Simulation summary

## hexagonal Ca1 Fe2 Ni3 in P6/mmm, no. 191, sodium atom occupying a calcium lattice site, 1 in every 6 substituted
r²SCAN results
substitution energy: 1.55 eV

## chalcopyrite CdGeP2 in I-42d, Sc substituting for Cd, 1 in 8
HSE results
remark: doubtful: it includes the strain energy of another functional's geometry
substitution energy: -0.75 eV

## In2Ga5P3Sb4 in P1, Si substituting for Ga (site 3 of 5), 1 in 15
SOGGA results
remark: doubtful: it includes the strain energy of another functional's geometry
substitution energy: 1.06 eV

## hexagonal Cu3 Sn1 in P63/mmc, no. 194, germanium atom occupying a tin lattice site, 1 in every 6 substituted
HSE results
substitution energy: 0.22 eV

## trigonal C1 N2 Nb2 Zr1 in P-3m1, no. 164, tantalum atom occupying a zirconium lattice site, 1 in every 4 substituted
mBEEF results
remark: doubtful: it includes the strain energy of another functional's geometry
substitution energy: 2.15 eV

## orthorhombic O8 Sn7 Zn1 in Amm2, no. 38, aluminum atom occupying a tin lattice site (site 2 of 5), 1 in every 14 substituted
PBEsol+D3(BJ) results
remark: doubtful: it includes the strain energy of another functional's geometry
substitution energy: -1.17 eV

## triclinic C8 Nb1 Ta3 Ti4 in P-1, no. 2, silicon atom occupying a carbon lattice site (site 4 of 4), 1 in every 16 substituted
HSE results
remark: doubtful: it includes the strain energy of another functional's geometry
substitution energy: 3.73 eV

## tetragonal Cu2 Hg1 Sn1 Te4 in I-42m, no. 121, sodium atom occupying a mercury lattice site, 1 in every 4 substituted
r²SCAN results
substitution energy: -0.93 eV

## rhombohedral P1 S2 Zr2 in R-3m, no. 166, nitrogen atom occupying a sulfur lattice site, 1 in every 14 substituted
r2SCAN+SOC results
remark: doubtful: it includes the strain energy of another functional's geometry
substitution energy: 0.71 eV

## monoclinic O4 W1 Zn2 in C2/c, no. 15, sulfur atom occupying an oxygen lattice site (3-fold site), 1 in every 16 substituted
r2SCAN+D3(BJ) results
substitution energy: 3.38 eV

## monoclinic As2 Se3 in C2/m, no. 12, carbon atom occupying an arsenic lattice site (3-fold site), 1 in every 12 substituted
rVV10 results
remark: doubtful
substitution energy: 3.13 eV

## monoclinic Co4 Ge1 Mo4 Si3 in C2, no. 5, gallium atom occupying a silicon lattice site (site 1 of 2), 1 in every 9 substituted
r2SCAN+SOC results
remark: doubtful: it includes the strain energy of another functional's geometry
substitution energy: 0.85 eV

## orthorhombic C2 Si1 V4 in Cmcm, no. 63, germanium atom occupying a silicon lattice site, 1 in every 6 substituted
r2SCAN+D3(BJ) results
substitution energy: 0.48 eV

## stannite Cu2CdSiTe4 in I-42m, Ir substituting for Cd, 1 in 4
r2SCAN+rVV10 results
remark: doubtful: it includes the strain energy of another functional's geometry
substitution energy: 2.27 eV

## tetragonal Pd5 Ti3 in P4/mmm, no. 123, vanadium atom occupying a palladium lattice site (next to 5 Pd and 5 Ti), 1 in every 20 substituted
GGA-PBEsol results
substitution energy: 1.75 eV

## monoclinic Ga5 In1 Sb6 in P2, no. 3, tin atom occupying a gallium lattice site (site 2 of 3), 1 in every 10 substituted
HSE results
remark: doubtful: it includes the strain energy of another functional's geometry
substitution energy: 1.22 eV